Simulation summary

bare bixbyite Y2O3(111), reaction Y* + 3 HCl(g) + 2 pyridine(g) → Y vacancy holding 3 H + YCl3(py)2(g) (py = pyridine) at a top Y atom (originally bonded to 5 O), 1.94 nm² cell by r²SCAN+rVV10 (remark: not checked against measurements) -> energy of the overall reaction per atom removed -3.08 eV
β-Ga2O3 (C2/m), Ge on Ga's site next to interstitial O, charge +1, at a 6-fold site of Ga and a 3-fold site of O, C1 symmetry, atom: the defect's O, with 1 O and 1 Ge as neighbours by r2SCAN -> on-site IFC along the stiffest principal axis (rest of the lattice fixed) 38.6 eV/Å², on-site force constant along the intermediate principal axis (all other atoms fixed) 16.5 eV/Å², lowest eigenvalue of the single-atom Hessian (all other atoms frozen) 2.98 eV/Å²
otherwise clean Ge(001)-2×1, reaction GeCl3* → GeCl2* + Cl* (decomposition of an adsorbed fragment; the group's Cl moves to a surface Ge atom that is two bonds from its site, and its Ge atom bonds to a surface Ge atom that is two bonds from its site) at the two atoms of one dimer (Ge-GeCl3 and Ge-Cl), 2.56 nm² cell by rev-vdW-DF2//r²SCAN+rVV10 (remark: not checked against measurements; a state with two lone dangling bonds may have a lower, spin-polarized form; other bonds change too) -> reaction energy (ΔE_rxn) 0.16 eV
grain boundary diffusion of Zn along the Σ5 (210)[001] symmetric tilt grain boundary in fcc Rh by PBEsol (remark: the same calculation in r2SCAN missed its lab check) -> segregation energy referenced to the solute's lowest-energy site in bulk Rh (negative values favor segregation) -0.32 eV
a-In–Ga–Zn–O with cation ratio In:Ga:Zn = 1:1:2, O atom (neighbours Zn at 1.97 Å (which has 4 O), Zn at 1.97 Å (4 O), Ga at 2.00 Å (5 O), Zn at 2.08 Å (4 O); 2.56 Å from the defect) at an O vacancy (charge +2; the missing O was bonded to 4 Zn; nearest metals Zn at 1.9 Å, Zn at 2.2 Å, Zn at 2.4 Å, Zn at 2.7 Å and Zn at 2.9 Å) by HSE06 ΔSCF on r²SCAN geometries (remark: not checked against measurements; a learned potential made the glass; without the cell's charged background, about 0.2 eV higher per unit of positive charge) -> O 1s core-level shift (CLS) from the mean O binding energy in the pristine film 0.32 eV
a-Si3N4 surface at coverages of 4.3 nm⁻² for NH2 and 4.3 nm⁻² for NH, Si atom (in a molecule with no bond to the surface; bonded to 2 N and 2 C) of intact adsorbed SiMe2(NMe2)2, coverage 0.86 per nm² by r²SCAN ΔSCF on r²SCAN+rVV10 geometries (remark: its lab check passed, but had no case like this; one small patch, and a learned potential made the glass; the surface is metastable, as it has a lower form) -> Si 2p3/2 binding energy (referenced to the vacuum level of the adsorbate-free surface, calibrated to one measured line) 105.37 eV, Si 2p3/2 core-level shift with respect to the substrate line 0.13 eV, initial-state term of ΔEB(Si 2p3/2) relative to the substrate line -0.39 eV, core-hole screening contribution to the Si 2p3/2 BE shift relative to the substrate signal 0.52 eV
defect complex of an oxygen vacancy and an added fluorine atom near the a-Al2O3/a-SiO2 heterointerface, 2.6 Å into the amorphous Al2O3 from interface 1 by r2SCAN (remark: one site in one model; shallow levels aren't counted; includes a wider rearrangement of the stack) -> equilibrium charge state for EF = E_VBM of a-Al2O3 1 e, defect charge state with the Fermi level at the conduction band edge of amorphous Al2O3 -1 e
4H-SiC(000-1), with one H on each top C atom, after replacing 6.1 H per nm² by Br, 0.98 nm² cell by r²SCAN+rVV10 (remark: from a provisional projection; on the hexagonally stacked one of this polytype's two terraces) -> mean Br-C ICOHP for added bromine bonded to 1 C -5.82 eV, mean Br-C bond order (ICOBI) for added Br bonded to 1 C 0.92
clean Mo(110), surface Mo atom (bonded to 10 Mo, and to Hf of the adsorbate; level with the adsorbate-free surface's top heavy atom; one of 2 alike) beside intact adsorbed HfCp(NMe2)3, coverage 0.89 per nm² by r²SCAN+rVV10 (remark: partly dissociated, with a bond stretched by over 18%) -> Mo-Mo bond length (min) 2.63 Å, longest Mo–Mo bond length 3.19 Å, Mo(surface)-Hf(adsorbate) bond distance 3.03 Å
amorphous oxide of In and Ga in the atomic ratio 1:2, O atom (bonded to 2 In and 2 Ga; 3.82 Å from the defect) at an O vacancy holding one H (charge -1; as H on metal; the missing O was bonded to 3 In and 1 Ga; nearest metals Ga at 1.8 Å, In at 2.2 Å, In at 2.4 Å, In at 2.7 Å and Ga at 2.8 Å) by r2SCAN (remark: such values missed their lab check; a learned potential made the glass; metals trap two of the electrons, and in HSE06 such forms are almost never as stable as charge +1; includes a lasting rearrangement of the glass) -> ¹⁷O quadrupolar coupling constant C_Q -3.11 MHz, electric field gradient asymmetry parameter 0.59
germanium vacancy (V_Ge) in the vicinity of the Ge(001)-SiO2 interface, 7.7 Å into the Ge from interface 1, at a site bonded to 4 Ge by r2SCAN (remark: one site in one model; one charge is only metastable; not converged with the cell's size; the same calculation in HSE06 missed its lab check) -> +1/0 CTL with respect to the VBM of Ge -0.45 eV, 0/-1 CTL with respect to the VBM of Ge -0.18 eV, -1/-2 CTL with respect to the VBM of Ge -0.02 eV, -2/-3 CTL with respect to the VBM of Ge 0.52 eV, -3/-4 CTL with respect to the VBM of Ge 0.78 eV
Si2CN4 (Aea2), interstitial Cu by r²SCAN with HSE06 band edges (remark: a lower state may be missing; the carriers may be the host's own; a charge may not be stable; a further charge may be stable) -> lower limit of the stable charge states -3 e
P21/c ZrO2 with 9.38% of the cations replaced by La and 9.38% by V, stress-free, one quasi-random Zr26La3V3O64 cell by PBEsol -> ⟨ε^S⟩, static relative permittivity 25.6, smallest eigenvalue of the static εr tensor at zero strain change 20.6, intermediate principal static κ at fixed strain 26.6, largest principal static relative permittivity ε^S 29.4
Nb_Mo+O_Te complex, two substituents on neighbouring sites, in isolated free-standing monolayer 2H-MoTe2 by r²SCAN+rVV10 (remark: such values missed their lab check) -> (0/−1) level relative to the valence band maximum 0.45 eV, (0/−1) level's depth below the conduction band minimum 0.73 eV, ε(0/-1) vs. vacuum -4.63 eV
Ru(acac)2(CO)2 adsorbed on Ru(10-15) precovered with 5.9 Si per nm², 1.69 nm² cell, acac: acetylacetonate by optB88-vdW//rev-vdW-DF2 (remark: the same calculation in rev-vdW-DF2 missed its lab check on clean surfaces; an adsorbed state may be short-lived; the clean surface was searched harder than the layer) -> change in E_ads with respect to the pristine surface (positive = less strongly bound) 1.57 eV
Ge segregated at the Σ5 (210)[001] symmetric tilt grain boundary in fcc Ir, substituting on the most open Ir site, one solute atom per 0.83 nm² by r2SCAN (remark: this method missed its lab check) -> impurity segregation energy with respect to the substitutional position in bulk Ir (negative = attractive) -0.26 eV
single Ru adatom at a type-A step edge (square microfacet) of Mg(0001) by RPBE (remark: the same calculation in r2SCAN+rVV10 missed its lab check on metal adatoms; the adatom is metastable, as it's lower once it enters or rearranges the surface) -> atomic adsorption energy at the ascending step edge, relative to the free atom (negative if bound) -4.295 eV
fcc Al Σ5(001) twist GB with O solute, 1.25 solute atoms per nm² by PBEsol (remark: the same calculation in r2SCAN missed its lab check) -> solute segregation energy from its most stable site in bulk Al to the most favourable segregation site (negative for exothermic segregation) -0.15 eV
α-cristobalite SiO2(101) with 4.9 single silanols per nm², reaction Sn-O-H* + SiMe3(NMe2) → Sn-O-SiMe3* + HNMe2 (next cycle's ligand exchange; following O-H* + SnCl4 → O-SnCl3* + HCl and then O-SnCl3* + H2O → O-SnCl2(OH)* + HCl and then O-SnCl2(OH)* + H2O → O-SnCl(OH)2* + HCl and then O-SnCl(OH)2* + H2O → O-Sn(OH)3* + HCl; the grafted Sn is bonded to one O and one OH of the surface), 1.63 nm² cell by r²SCAN+rVV10 (remark: the reference surface relaxed to a lower form; the saddle covers only a later part of the step; the starting fragment isn't quite the equation's; charges from the smooth valence density) -> QTAIM charge on the reacting O atom at the transition state -1.39 e, QTAIM charge on the reacting H atom at the transition state 0.51 e, QTAIM charge on the reacting Si atom at the transition state 2.84 e, QTAIM charge on the reacting N atom at the transition state -1.30 e
a-In–Ga–Zn–O with cation ratio In:Ga:Zn = 2:1:3, O atom (bonded to 2 In and 1 Zn; 3.40 Å from the defect) at an O vacancy holding one H (charge -1; as H on metal; the missing O was bonded to 2 In and 2 Zn; nearest metals Zn at 1.8 Å, Zn at 1.9 Å, In at 2.4 Å, In at 3.1 Å and Zn at 3.5 Å) by LAK on r²SCAN geometries (remark: such values missed their lab check; a learned potential made the glass; the structure isn't a minimum in HSE06; it may ionize in a larger cell; metals trap two of the electrons, and in HSE06 such forms are almost never as stable as charge +1) -> ¹⁷O quadrupolar coupling constant C_Q 5.37 MHz
hexagonal TaN (P-62m, No. 189), F_i migration, on the way F takes a site of N and pushes that atom out, in the fastest direction, nearly isotropic by r²SCAN + harmonic transition-state theory (remark: not checked against measurements; a lower path may have been missed) -> log10 diffusivity (m²/s, T = 100 °C) -66.8, log10 diffusivity (m²/s, T = 400 °C) -39.5, log10 diffusivity (m²/s, T = 800 °C) -26.9, activation energy for diffusion from the Arrhenius slope at 400 °C 4.52 eV, log10 D0 (D0 in m²/s, T = 400 °C) -5.6
pristine (110) facet of rutile-type TiO2, surface Ti atom (bonded to 5 O, and to S of the adsorbate; 1.0 Å below the adsorbate-free surface's top heavy atom) beside the adsorbed product of the step H2S → SH* + H* (H2S dissociates at a bond to H), coverage 0.87 per nm² by HSE06 ΔSCF on r²SCAN+rVV10 geometries (remark: its lab check passed, but had no case like this; the product may have lower forms; less sure for a transition metal in a compound) -> Ti 2p3/2 core-level shift with respect to the substrate line -0.22 eV
a-In–Ga–Zn–O with cation ratio In:Ga:Zn = 1:2:1, O atom (bonded to 2 Ga and 1 Zn; to 3 Ga and 1 Zn without the defect; 3.47 Å from the defect) at an O vacancy with one H 3.3 Å away (charge -1; as H on metal; the missing O was bonded to 2 Ga and 1 Zn; the metals nearest to the vacant site are In at 1.5 Å, Ga at 1.8 Å, Zn at 2.1 Å, In at 3.2 Å and Ga at 3.3 Å) by HSE06 on r²SCAN geometries (remark: such values missed their lab check; a learned potential made the glass; metals trap two of the electrons, and in HSE06 such forms are almost never as stable as charge +1) -> ¹⁷O quadrupolar coupling constant C_Q 4.05 MHz
amorphous oxide of Ga and Zn in the atomic ratio 1:2, Zn atom (neighbours O at 1.90, 1.90, 1.98 and 2.28 Å; nearest metal Ga at 2.92 Å; 2.72 Å from the defect) at interstitial H (charge +1; as a hydroxyl; nearest metals Ga at 2.4 Å, Zn at 2.5 Å, Zn at 2.5 Å, Zn at 2.7 Å and Zn at 2.7 Å) by HSE06 ΔSCF on r²SCAN geometries (remark: not checked against measurements; a learned potential made the glass; includes a lasting rearrangement of the glass; without the cell's charged background, about 0.2 eV higher per unit of positive charge) -> Zn 2p core-level shift (CLS) from the mean Zn binding energy in the pristine film -0.17 eV